First-principles data

silicon carbide (SiC) (F-43m, #216), Si-site In at the Si core of the 90° Lomer dislocation, Burgers vector 1/2⟨110⟩, line along ⟨110⟩, glide plane (001), core structure: 5/7 ring, one defect per 12.3 Å of line
functional: HSE06 on r²SCAN geometries
remark: the same calculation in r2SCAN missed its lab check in Si; the crystal between the cell's cores is strongly sheared
defect–dislocation binding energy for q = -1, positive for attraction: 1.74 eV
defect–dislocation binding energy for q = 0, positive for attraction: 2.03 eV